| Compound | Symmetry | Method | Result |
|---|---|---|---|
| Na2MnSiO7C | P21/m | r2SCAN+U | 3d orbital population per Mn atom (occupied states) 4.8; manganese 3d band centre (filled states only, valence band top at zero) -3.88 eV; 3p orbital population per Si atom (occupied states) 0.9; silicon 3p band centre (filled states only, valence band top at zero) -4.00 eV; 2p orbital population per C atom (occupied states) 1.4; carbon 2p band centre (filled states only, valence band top at zero) -6.14 eV |
| K2CsB4PO10 | P-1 | r2SCAN | 3p orbital population per P atom (occupied states) 1.1; phosphorus 3p band centre (filled states only, valence band top at zero) -4.72 eV; 2p orbital population per O atom (occupied states) 5.0; oxygen 2p band centre (filled states only, valence band top at zero) -2.86 eV |
| Zn2PtZr | Cmcm | r2SCAN | 4d orbital population per Zr atom (occupied states) 3.3; normalized first moment of the occupied Zr 4d projected density of states about EF -2.25 eV; 5d orbital population per Pt atom (occupied states) 9.1; normalized first moment of the occupied Pt 5d projected density of states about EF -3.74 eV; 3d orbital population per Zn atom (occupied states) 9.9; normalized first moment of the occupied Zn 3d projected density of states about EF -7.40 eV |
| Ga2Mg8Ge | C2/m | r2SCAN | 4s orbital population per Ga atom (occupied states) 1.6; normalized first moment of the occupied Ga 4s projected density of states about EF -6.67 eV; 4p orbital population per Ga atom (occupied states) 3.9; normalized first moment of the occupied Ga 4p projected density of states about EF -2.59 eV; 4s orbital population per Ge atom (occupied states) 1.8; normalized first moment of the occupied Ge 4s projected density of states about EF -8.85 eV |
| BaSF | C2/m | r2SCAN | 5p orbital population per Ba atom (occupied states) 6.0; barium 5p band centre (filled states only, valence band top at zero) -11.93 eV; 3p orbital population per S atom (occupied states) 4.7; sulfur 3p band centre (filled states only, valence band top at zero) -2.10 eV; 2p orbital population per F atom (occupied states) 5.8; fluorine 2p band centre (filled states only, valence band top at zero) -4.38 eV |
| tetragonal spinel Cu2GeO4 | - | r2SCAN | 3d orbital population per Cu atom (occupied states) 9.2; copper 3d band centre (filled states only, valence band top at zero) -2.09 eV; 4s orbital population per Ge atom (occupied states) 0.5; germanium 4s band centre (filled states only, valence band top at zero) -8.31 eV; 4p orbital population per Ge atom (occupied states) 1.0; germanium 4p band centre (filled states only, valence band top at zero) -5.14 eV |
| Li2C6H4O8S2·2H2O | P-1 | r2SCAN+rVV10 | 1s orbital population per H atom (occupied states) 0.4; hydrogen 1s band centre (filled states only, valence band top at zero) -7.31 eV; 2p orbital population per C atom (occupied states) 2.6; carbon 2p band centre (filled states only, valence band top at zero) -5.14 eV; 2p orbital population per O atom (occupied states) 4.9; oxygen 2p band centre (filled states only, valence band top at zero) -4.37 eV |
| RhYCa2Sr | P4/mmm | r2SCAN | 4d orbital population per Y atom (occupied states) 2.1; normalized first moment of the occupied Y 4d projected density of states about EF -1.41 eV; 4d orbital population per Rh atom (occupied states) 8.8; normalized first moment of the occupied Rh 4d projected density of states about EF -2.27 eV |
| AuAg3Sr2 | Fmmm | r2SCAN | 4d orbital population per Ag atom (occupied states) 9.9; normalized first moment of the occupied Ag 4d projected density of states about EF -4.97 eV; 5d orbital population per Au atom (occupied states) 9.9; normalized first moment of the occupied Au 5d projected density of states about EF -4.47 eV |
| Sc3YP4 | Cmmm | r2SCAN | 4d orbital population per Y atom (occupied states) 2.1; 3d orbital population per Sc atom (occupied states) 1.7; 3p orbital population per P atom (occupied states) 4.1; normalized first moment of the occupied P 3p projected density of states about EF -2.46 eV |
| trirutile cobalt(II) antimonate | - | r2SCAN+U | 3d orbital population per Co atom (occupied states) 7.2; cobalt 3d band centre (filled states only, valence band top at zero) -2.24 eV; 5s orbital population per Sb atom (occupied states) 0.7; antimony 5s band centre (filled states only, valence band top at zero) -9.17 eV; 5p orbital population per Sb atom (occupied states) 1.1; antimony 5p band centre (filled states only, valence band top at zero) -5.73 eV |
| VCu2BiO6 | P-1 | r2SCAN+U | 3d orbital population per V atom (occupied states) 2.9; vanadium 3d band centre (filled states only, valence band top at zero) -3.45 eV; 2p orbital population per O atom (occupied states) 5.0; oxygen 2p band centre (filled states only, valence band top at zero) -2.81 eV |
| Ga3ZnBa2 | Fmmm | r2SCAN | 4p orbital population per Ga atom (occupied states) 2.8; normalized first moment of the occupied Ga 4p projected density of states about EF -1.86 eV |
| InRh5Y4 | P4/mmm | r2SCAN | 4d orbital population per Y atom (occupied states) 2.0; normalized first moment of the occupied Y 4d projected density of states about EF -2.57 eV; 4d orbital population per Rh atom (occupied states) 8.4; normalized first moment of the occupied Rh 4d projected density of states about EF -2.45 eV; 5s orbital population per In atom (occupied states) 1.0; normalized first moment of the occupied In 5s projected density of states about EF -6.56 eV |
| AlRh3Ti2 | P-3m1 | r2SCAN | 3d orbital population per Ti atom (occupied states) 2.7; normalized first moment of the occupied Ti 3d projected density of states about EF -2.86 eV; 4d orbital population per Rh atom (occupied states) 8.4; normalized first moment of the occupied Rh 4d projected density of states about EF -3.58 eV; 3p orbital population per Al atom (occupied states) 2.3; normalized first moment of the occupied Al 3p projected density of states about EF -4.10 eV |
| Ta6Ba11S26 | P1 | r2SCAN+rVV10 | 5p orbital population per Ba atom (occupied states) 6.0; barium 5p band centre (filled states only, valence band top at zero) -12.41 eV; 5d orbital population per Ta atom (occupied states) 3.6; 3p orbital population per S atom (occupied states) 4.9; sulfur 3p band centre (filled states only, valence band top at zero) -2.19 eV |
| GaMnCrC | P63mc | r2SCAN | 4p orbital population per Ga atom (occupied states) 2.3; normalized first moment of the occupied Ga 4p projected density of states about EF -3.68 eV; 2p orbital population per C atom (occupied states) 3.3; normalized first moment of the occupied C 2p projected density of states about EF -4.93 eV |
| trichromium dicarbide (Cr3C2) | R-3c | r2SCAN | 3d orbital population per Cr atom (occupied states) 5.0; normalized first moment of the occupied Cr 3d projected density of states about EF -2.88 eV; 2p orbital population per C atom (occupied states) 3.3; normalized first moment of the occupied C 2p projected density of states about EF -4.97 eV |
| Zr4AlSnN2 | P-6m2 | r2SCAN | 4d orbital population per Zr atom (occupied states) 2.8; normalized first moment of the occupied Zr 4d projected density of states about EF -2.87 eV; 3p orbital population per Al atom (occupied states) 2.2; normalized first moment of the occupied Al 3p projected density of states about EF -2.40 eV; 5s orbital population per Sn atom (occupied states) 1.4; normalized first moment of the occupied Sn 5s projected density of states about EF -7.98 eV |
| AgFeLa2C | P4/mmm | r2SCAN | 4d orbital population per Ag atom (occupied states) 9.7; normalized first moment of the occupied Ag 4d projected density of states about EF -5.16 eV; 2p orbital population per C atom (occupied states) 3.4; normalized first moment of the occupied C 2p projected density of states about EF -2.62 eV |
| MgPb2Cs3F9 | P-3m1 | r2SCAN | 5p orbital population per Cs atom (occupied states) 5.9; cesium 5p band centre (filled states only, valence band top at zero) -6.49 eV; 6s orbital population per Pb atom (occupied states) 1.9; lead 6s band centre (filled states only, valence band top at zero) -4.81 eV; 6p orbital population per Pb atom (occupied states) 0.7; lead 6p band centre (filled states only, valence band top at zero) -3.94 eV |
| K3YPu2Te6 | C2/m | r2SCAN+rVV10 | 5s orbital population per Te atom (occupied states) 1.7; tellurium 5s band centre (filled states only, valence band top at zero) -10.19 eV; 5p orbital population per Te atom (occupied states) 4.7; tellurium 5p band centre (filled states only, valence band top at zero) -1.79 eV |
| GST-124 (GeSb2Te4) | R3m | r2SCAN+rVV10 | 4s orbital population per Ge atom (occupied states) 1.8; germanium 4s band centre (filled states only, valence band top at zero) -7.66 eV; 4p orbital population per Ge atom (occupied states) 2.3; 5s orbital population per Sb atom (occupied states) 1.9; antimony 5s band centre (filled states only, valence band top at zero) -9.37 eV; 5p orbital population per Sb atom (occupied states) 2.8 |
| VRu6Ga5 | Immm | r2SCAN | 4p orbital population per Ga atom (occupied states) 2.1; normalized first moment of the occupied Ga 4p projected density of states about EF -3.88 eV |